{"formula": "BiSbSe2Te", "sg": "R3m", "case": "sheet, 1 layer", "xc": "optB88-vdW", "heat of formation [eV/atom]": -0.2}
{"formula": "zinc-blende cadmium oxide (110) surface", "case": "10.9-Å-thick slab", "xc": "r²SCAN+D4", "computed smallest valence-to-conduction band gap at the same k-point [eV]": 0.689, "experiment": "bulk CdO (Fm-3m): smallest direct gap 2.3 eV (approximate)"}
{"formula": "rhombohedral cadmium metastannate (0001) surface", "case": "5.0-Å-thick slab", "xc": "PBEsol", "valence band maximum below the vacuum level [eV]": 6.1}
{"formula": "gold(III) sulfide (Au₂S₃)", "sg": "Fdd2", "case": "(010) surface, 7.2-Å-thick slab", "xc": "PBE", "computed smallest valence-to-conduction band gap at the same k-point [eV]": 0.526}